Computed values

Task: estimate the r2SCAN-D4//ωB97X-D3(BJ) result for gaseous GeEt2 (name: diethylgermanium) (remark: not checked against measurements).
Answer: vertical ionization energy 7.84 eV, adiabatic ionization energy 7.42 eV, vertical electron affinity 0.68 eV, adiabatic electron affinity 0.80 eV and anion vertical detachment energy 0.83 eV

Q: What does RPBE on rescaled r2SCAN geometries give for a free-standing 0.68 nm thick (110) film of Ir (Fm3̄m) (5-atomic-layer slab, ordered H adsorption on the top side at a coverage of 9.5 × 10¹⁴ atoms/cm²) (remark: functionals differ widely on its moments)?
A: The density of states at the Fermi level (per atom of the conductor) is 1.73 states/(eV atom).

Task: estimate the RPBE//rev-vdW-DF2 result for *NHNH → *NHN + *H over W(110).
Answer: activation barrier from the adsorbed reactant 1.17 eV and energy of the transition state relative to the gas-phase reactant -1.78 eV

Task: estimate the HSE result for Pb₃Sr₂ (P4/mbm) (r2SCAN-optimized geometry).
Answer: ballistic conductance per area (across the (001) plane) 0.266 ×10¹⁵ S/m², ballistic conductance per area (across the (100) plane) 0.345 ×10¹⁵ S/m², ballistic conductance per area (across the (110) plane) 0.324 ×10¹⁵ S/m², ballistic conductance per area (across the (101) plane) 0.345 ×10¹⁵ S/m² and ballistic conductance per area (across the (111) plane) 0.354 ×10¹⁵ S/m²

Q: What does r²SCAN give for Li on Zn's site next to Sn on In's site in InGaZnO4 (P2/m) (Ga and Zn ordered in rows, charge 0, on the In site with 6 O at 2.17 to 2.23 Å)?
A: The Bader charge of O (one atom 3.7 Å from the defect's centre) is -1.29 e, the Bader charge of O (one atom 4.0 Å from the defect's centre) is -1.31 e, the Bader charge of Ga (one atom 4.1 Å from the defect's centre) is 1.93 e, the Bader charge of Ga (one atom 4.7 Å from the defect's centre) is 1.93 e and the Bader charge of Zn (one atom 4.7 Å from the defect's centre) is 1.34 e.

Q: What does LAK + Landauer transport give for interstitial C at the (011) twin boundary in C54 TiSi2 (0.88 solute atoms per nm², with a the shortest axis and c the longest) (remark: the same calculation in r2SCAN missed its lab check on pure metals' clean boundaries; may not be converged)?
A: The specific resistance added to the clean boundary's is 0.328 fΩ m², the specific resistance is 1.14 fΩ m², the mean electron reflection probability is 41.2 % and the Landauer conductance per area is 0.3619 ×10¹⁵ S/m².

Q: What does GGA-PBEsol give for monoclinic (P21/c) HfO2 with Sr on 6.25% of the cation sites and compensating vacancies on 3.12% of the O sites (stress-free, one quasi-random Hf30Sr2O62 cell)?
A: The mean static permittivity (at fixed strain) is 18.6, the lowest principal static permittivity (at fixed strain) is 15.9, the middle principal static permittivity (at fixed strain) is 19.6 and the highest principal static permittivity (at fixed strain) is 20.5.

Q: What does r2SCAN on HSE06 geometries give for C on O's site next to Ga on Si's site in α-quartz SiO2 (P3221) (charge 0, spin 1/2, about C1 symmetry, nucleus: O with 2 Si at 1.60 to 1.61 Å, 2.86 Å from the atom with the most spin) (remark: in a test radical the isotropic part was over 25% off the all-electron value)?
A: The isotropic ¹⁷O hyperfine coupling a is -11.4 MHz and the axial ¹⁷O hyperfine coupling b (A∥ = a + 2b) is -2.41 MHz.

Task: estimate the CCSD(T)//ωB97X-D3(BJ) result for OH⁻ formation from WF₂(OH) by gas-phase DEA with loss of neutral WF₂ (remark: not checked against measurements; a ground state's spin is unsure).
Answer: thermochemical threshold energy at 0 K 2.51 eV

Q: What does transition-state theory on HSE06-D3(BJ) on r2SCAN+rVV10 geometries give for a single F atom on a freestanding h-BN monolayer with one B vacancy (remark: not checked against measurements; only between two bound sites, not for getting free; leaving the opening costs more; rough, by a factor of ten or more; no tunnelling)?
A: The log10 of the rate of crossing the barrier through the sheet in s⁻¹ (from where it lands, 25 °C) is -3.2 and the log10 of the rate of crossing the barrier through the sheet in s⁻¹ (from where it lands, 400 °C) is 5.6.

Q: What does RPBE on r2SCAN geometries give for C-site Co (Co_{C}) in WC (P6̄m2) (chemical potentials bounded by the elemental phases or spontaneous vacancy formation, competing compounds not considered) (remark: not checked against measurements)?
A: The solution energy (W-rich, Co from bulk Co) is 5.22 eV and the solution energy (C-rich, Co from bulk Co) is 5.62 eV.

Task: estimate the r2SCAN+rVV10 result for adsorbed O₃ on bare Co(0001) (not dissociated, surface concentration 1.19E14 cm-2) (remark: at best metastable, as a reacted form is lower in r2SCAN+rVV10).
Answer: shortest bond from adsorbate O to surface Co 1.82 Å and largest change in O-O bond length on adsorption 0.136 Å

Q: What does r2SCAN on HSE06 geometries give for a Zr vacancy (V_{Zr}) in m-ZrO₂ (charge -3, spin 1/2, about C1 symmetry, nucleus: Zr with 7 O at 1.92 to 2.32 Å, 2.12 Å from the atom with the most spin) (remark: this charge is never the stable one)?
A: The quadrupole coupling eQVzz/h of ⁹¹Zr is -31.6 MHz and the net spin on the atom (in its Voronoi cell) is -0.013 electrons.

Q: What does r2SCAN + dilute-defect thermodynamics give for Al₃Pd₂ (P3̄m1) (0.2 at% Pd above stoichiometry) (remark: this method missed its lab check on diffusion in compounds)?
A: The effective activation energy at 300 °C of diffusion by the Al vacancy, formation plus migration (along c) is 2.76 eV and the effective activation energy at 300 °C of diffusion by the Al interstitial, formation plus migration (along c) is 1.60 eV.

Q: What does rev-vdW-DF2//r2SCAN+rVV10 give for the reaction O-H* + MoO2Cl2 → O-MoO2Cl* + HCl at a full inhibitor layer of butyltrihydroxysilane (bound by Si(nBu)(OH)3 + OH* → SiC4H11O3* + H2O; 3.6 per nm²), less one molecule per cell, on a-Al₂O₃ with a surface OH coverage of 7.2 per nm² (1.11 nm² supercell) (remark: not checked against measurements; an unconfirmed saddle; one patch of a glass that a learned potential made; the slab has a lower form)?
A: The transition-state energy (relative to the separated reactants) is -0.65 eV and the activation barrier (from the adsorbed state) is 0.18 eV.

Q: What does ωB97M-V/SMD//B3LYP-D4 with 12 explicit outer waters and a learned potential's vibrations give for the formation of singlet trigonal bipyramidal [SiF₃(OH)(H₂O)] from singlet octahedral [SiF₃(OH)(H₂O)₂] in aqueous solution (mass-balanced with liquid-phase water) (remark: not checked against measurements; unsure by about 10 kJ/mol)?
A: The standard Gibbs energy change at 25 °C is 1.0 kJ/mol.

Task: estimate the r²SCAN result for the F-43m SiGe host with aluminum incorporated at 0.926% of the germanium lattice positions (2.2×10²⁰ cm⁻³) (ordered alloy, neutral dopants in a periodic supercell, undoped r2SCAN lattice parameters, without SOC) (remark: the same calculation in HSE06 missed its lab check).
Answer: calculated change in the band gap on doping (between the host-like band edges) -0.021 eV

Q: What does ωB97M-V/C-PCM//B3LYP-D4 give for the aqueous cleavage of the Al-N bond of Al(OH)2(H2O)-NHAl(OH)2(H2O) (a cluster model of AlN) by NH3 (3 further explicit waters, etchant at 1 mol/L, a path on which the metal first binds the new group) (remark: this method missed its lab check; the metal has fewer neighbors than in many solids, so may react far more easily than its film; the metal may hold too few waters; ωB97M-V's barriers on metals are below measured ones; forms with a further bridge, which can be much lower, were left out)?
A: The Gibbs energy barrier at 25 °C (largest rise from the reactants or any minimum reached first) is 65.0 kJ/mol and the log10 of the Eyring rate per bond in s⁻¹ (25 °C, 1 mol/L of etchant) is 1.4.

Q: What does r2SCAN ΔSCF on HSE06 geometries give for a Hf atom (bonded to 6 O at 1.95 to 2.27 Å; 2.3 Å from the defect's centre; 1.4 Å into the monoclinic HfO2 from the interface) at an O vacancy (charge +2; 1.5 Å into the monoclinic HfO2 from the interface) in a stack of monoclinic HfO₂(001)/amorphous SiO₂ stack (remark: atoms' shifts narrowly missed their lab check; one small model of the interface; the frozen core made Hf's shifts 21% too large in test molecules)?
A: The core-level Hf 4f binding-energy shift (relative to the mean line inside the monoclinic HfO2 without the defect) is 1.59 eV.

Q: What does scalar-relativistic r2SCAN give for an isolated neutral Li–Cl atom pair (energetically lowest electronic state obtained)?
A: The highest occupied orbital energy (0.05 Å apart) is -3.54 eV, the highest occupied orbital energy (0.07 Å apart) is -3.37 eV, the highest occupied orbital energy (0.1 Å apart) is -2.00 eV, the highest occupied orbital energy (0.125 Å apart) is -2.60 eV, the highest occupied orbital energy (0.15 Å apart) is -2.69 eV and the highest occupied orbital energy (0.2 Å apart) is -1.63 eV.

Task: estimate the scalar-relativistic r2SCAN result for an isolated neutral S–Tc atom pair (energetically lowest electronic state obtained).
Answer: energy of the next electron configuration found above the lowest (1.3 Å apart) 0.05 eV, energy of the next electron configuration found above the lowest (1.4 Å apart) 0.30 eV, energy of the next electron configuration found above the lowest (1.5 Å apart) 0.21 eV, energy of the next electron configuration found above the lowest (1.6 Å apart) 0.01 eV, energy of the next electron configuration found above the lowest (1.8 Å apart) 0.49 eV and energy of the next electron configuration found above the lowest (2 Å apart) 0.86 eV

Task: estimate the r2SCAN+rVV10 result for Ruddlesden-Popper Sr₃Ti₂O₇ with 1 Sr replaced by Ba per 2 formula units (stress-free, space group Cmmm) (remark: not checked against measurements).
Answer: mean bond length of Sr 2.681 Å, shortest bond of Sr 2.467 Å, effective coordination number of Sr 9.3, largest displacement of Sr from its ideal site 0.02 Å, mean bond length of Ba 2.792 Å and shortest bond of Ba 2.766 Å

Task: estimate the a collision-limit estimate on ωB97M(2)//PBE0-D3(BJ) result for the gas-phase reaction Ir(allyl)(CO)2 → Ir(allyl)(CO) + CO (remark: not checked against measurements).
Answer: log10 of an upper bound on the high-pressure rate constant in s⁻¹ (200 °C) -9.1, log10 of an upper bound on the high-pressure rate constant in s⁻¹ (300 °C) -4.3 and log10 of an upper bound on the high-pressure rate constant in s⁻¹ (400 °C) -1.0

Q: What does DFT-LDA give for wurtzite AlN carrying Mg on the cation sublattice at 2.08% site occupancy and O on the anion sublattice at 2.08% site occupancy (0 GPa, Al₄₇MgN₄₇O quasirandom supercell, single configuration, one polar domain) (remark: the same calculation in r2SCAN+rVV10 missed its lab check)?
A: The piezoelectric constant d33 is 6.2 pm/V, the piezoelectric constant d31 is -2.6 pm/V, the piezoelectric constant d15 is -3.2 pm/V and the piezoelectric constant d33,f of a clamped film (along c) is 4.62 pm/V.